DFT results

crystal & symmetry & system & functional & work function [eV] \\
\hline
Ru$_4$Ni(0 0 1) & Immm & 6.5 Å thick layer & r2SCAN+rVV10 & 4.34 \\